Calculated properties

At the HSE06 hybrid DFT level, KScSSe (space group No. 160) shows a theoretical smallest direct gap of 3.296 eV.

According to GGA-PBEsol, TiFe6Ge4Si2 (space group No. 191) (ε_[1-100] = -1.5%, uniaxial) (remark: doubtful) has an average volume per atom of 12.3 A^3/atom.

According to optB88-vdW, MoSTe (space group P63mc) has a Hill-averaged shear modulus GH of 32.05 GPa, an aggregate Young's modulus Y (VRH) of 79.35 GPa, a stiffness matrix element C11 of 161.6 GPa, a stiffness matrix element C12 of 43.89 GPa and a stiffness matrix element C13 of 13.59 GPa.

According to GGA-PBEsol, Sc4In3N7 (space group I4/mmm) (+1% biaxial strain in the (001) plane, other dimensions held) has an electron band mass of 0.30 m0.

According to TASK, Ar (space group Im-3m) (at 2 GPa) has an electron band mass of 0.54 m0. As measured, Ar (solid, Fm-3m) at ambient pressure has an electron mass of 0.45 m_e (from Wannier series of methyl iodide impurity, impurity absorption spectra).

According to GGA-PBEsol, Ga3BNAs3 (space group No. 8) has an average volume per atom of 17.5 A^3/atom.

At the r2SCAN meta-GGA level, Pb3Sn2Se5 (space group No. 139) (-0.5% (001) biaxial strain) shows an average volume per atom of 28.4 A^3/atom.

According to r2SCAN meta-GGA, CaPtSb2 (space group No. 129) (constrained to the CaNiSb2 lattice) has a DOS near EF (about ±0.2 eV) of 0.420 states/eV per atom.

At the GGA-PBEsol level, YCu4Ga (space group No. 65) shows a unit-cell edge length a of 5.004 Å, a cell length b of 8.647 Å, a cell length c of 4.089 Å, a ρ of 7.747 g/cm3 and a mean nearest-neighbour distance of 2.557 Å.

According to mBEEF, Fe2Pd3Ni3 (space group No. 47) (-1% (001) biaxial strain) has a theoretical Eg of 0.00 eV.

According to GGA-PBEsol, PbZnBiH (space group No. 156) has a ρ of 9.559 g/cm3, a mean nearest-neighbour distance of 2.173 Å, a unit-cell edge length a of 4.472 Å, a cell length c of 4.840 Å and a Pb-site bond length averaged over the 3 nearest neighbours of 2.582 Å.

According to HSE06+BSE, ordered Sn0.625Ge0.375O (space group No. 107) has a median photon energy hν for optical transitions of 4.281 eV.